a free-standing (101) film of 6 cation layers cut from tetragonal (P42/nmc) HfO2, indexed on a 3.6 × 3.6 × 5.2 Å cell, bare, doped with 2 La for Hf and 1 O vacancy per 45 Å² cell, dopants in the second cation layer by one-shot HSE06 on r2SCAN+rVV10 orbitals and geometries (remark: not checked against measurements; the doped film is only metastable) -> E$_{sol}$ (from h-La$_{2}$O$_{3}$, releasing m-HfO$_{2}$) -0.444 eV per La